low-density a-InGaZnO4 (ρ = 5.24 g/cm³), O atom (bonded to 1 In, 1 Ga and 2 Zn; 3.48 Å from the defect) at interstitial H (charge +1; as a hydroxyl; nearest metals Ga at 2.5 Å, Ga at 2.6 Å, Zn at 2.6 Å, In at 2.7 Å and Ga at 2.9 Å) by DFT (r2SCAN) (remark: not checked against measurements; a learned potential made the glass; without the cell's charged background, about 0.2 eV higher per unit of positive charge; with the core hole its sign may differ) → initial-state O 1s core-level binding energy shift relative to the O average in the defect-free film 0.41 eV, O 1s BE shift (initial state only, same atom, defective minus pristine) 0.10 eV